First-principles data

When GaCuAsBr (space group I2_12_12_1) ([100] axis strained by -2.25%, remaining dimensions unchanged) is calculated with PW91, the elastic strain energy is 2.201 meV/atom and the uniaxial stress (tension positive) is -1.265 GPa.